Computed values

tetragonal Na2Ca2AsP (space group P-4m2)
functional: GGA-PBEsol
static dielectric constant: 10.4

In2GaAl2N5 (space group R3m), +1% uniaxial strain along [1-100]
functional: r²SCAN
remark: doubtful
static dielectric constant: 10.4

InAl4P5 (space group Imm2), +2.25% shear strain between [100] and [001]
functional: r²SCAN
static dielectric constant: 10.1

trigonal MgZn5O6 (space group P-3m1), +1% strain along the [0001] axis, no transverse cell relaxation
functional: r²SCAN
static dielectric constant: 22.3

Ruddlesden-Popper Ba2PbO4
functional: r²SCAN
static dielectric constant: 26.6

double perovskite Ba2ScTaO6 (space group Fm-3m)
functional: GGA-PBEsol
static dielectric constant: 43.2

monoclinic Cd2SnSeS3 (space group Cm)
functional: GGA-PBEsol
static dielectric constant: 9.7

MgSc2Se4 (space group I-42m)
functional: GGA-PBEsol
static dielectric constant: 8.7